a vacuum-separated HfO₂ (001) slab containing 8 cation planes and constructed from the tetragonal structure (space group P42/nmc) (indexed on a 3.6 × 3.6 × 5.2 Å cell, with 2 × (O replaced by 2 F) on each face per 25 Å² cell) was studied in r²SCAN+rVV10 (remark: not checked against measurements; the film left that phase as it relaxed, and what it became depends on the search), where its half the slab's total excess 2D stress along the 5.04 Å lattice vector (tensile positive) equals -5.41 N/m, its surface excess stress per side of the slab, at right angles to the 5.04 Å cell axis (negative if compressive) equals 1.01 N/m and its magnitude of the excess shear stress per face along the 5.04 Å cell edge equals 0.03 N/m.
a free-standing (001) slab of polar orthorhombic (Pca21) Hf₀.₅Zr₀.₅O₂ with 6 cation layers (polar axis c, Hf and Zr in alternate planes, with 1 × (O²⁻ added on the positive face and O²⁻ taken off on the negative face) per 26 Å² cell, faces named by its polarization as cut) was studied in r²SCAN+rVV10 (remark: not checked against measurements; the film left that phase as it relaxed, and what it became depends on the search), where its half the slab's total excess 2D stress along the 5.04 Å lattice vector (tensile positive) equals 0.97 N/m, its surface excess stress per side of the slab, at right angles to the 5.04 Å cell axis (negative if compressive) equals 4.56 N/m and its magnitude of the excess shear stress per face along the 5.04 Å cell edge equals 5.53 N/m.